DFT results

Formula  Case  Method  Remark  Result
amorphous SiO2 with 4.1 OH per nm²  reaction O-H* + Hf(OtBu)4 → O-Hf(OtBu)3* + tBuOH (Hf(OtBu)4 = tetrakis(tert-butoxo)hafnium) at a full inhibitor layer of trimethoxy(propyl)silane (bound by Si(nPr)(OMe)3 + H* → SiC5H13O2* + CH4O; 2.8 per nm²), less one molecule per cell,, 1.45 nm² cell  r²SCAN+rVV10  not checked against measurements; crowded by its periodic images; one patch of a glass that a learned potential made; the slab has a lower form  activation barrier (from the adsorbed state) 1.53 eV
silicon (100) surface, 2×1 dimer reconstruction, with one hydrogen atom on each dimer atom  reaction BuSH → SBu* + H* (by S-H scission, opening one of the surface's Si-Si bonds; BuSH = butanethiol), 1.18 nm² periodic slab model  HSE06-D3(BJ)//r²SCAN+rVV10  r2SCAN+rVV10 missed its lab check on barriers  activation barrier (from the adsorbed state) 1.37 eV; transition-state energy (relative to the separated reactants) 0.87 eV